Computed values

With vdW-DF2, we obtain for the (10-10) surface of YCuZn in P-62m (18.3 Å film) (remark: doubtful: it includes the strain energy of another functional's geometry) a surface energy of 1.16 J/m2.